Computed values

non-crystalline InGaZnO₄ formed by cooling at 270 kelvin per picosecond, O atom (neighbours Ga at 1.84 Å (which has 4 O), Ga at 1.95 Å (5 O), In at 2.13 Å (5 O)), quenched sample no. 3, free of defects, convolved with a 1 eV broadening function, energies calibrated on the observed peak of ZnO
functional: r²SCAN with half a core hole
remark: such values missed their lab check; a learned potential made the glass
photon energy at which the O K-edge absorption cross section first reaches 0.25 Mb: 532.13 eV
center of mass of the O K-edge XAS spectrum between 528 and 548 eV: 539.10 eV
1st peak energy in O K-XANES (of 4 peaks): 534.0 eV
O K-edge photoabsorption peak location (no. 2 of 4): 535.5 eV
energy of the 3rd of 4 peaks in the O K-edge XAS spectrum: 537.4 eV
O K-edge NEXAFS peak position (4th of 4): 545.0 eV